low-density a-InGaZnO4 model with ρ = 4.75 g·cm⁻³, O atom (bonded to 2 In, 1 Ga and 1 Zn at 1.95 to 2.24 Å), quenched structure 4, no defects by HSE06 on r2SCAN geometries (remark: such values missed their lab check; a learned potential made the glass) => quadrupole coupling C_Q of ¹⁷O 4.79 MHz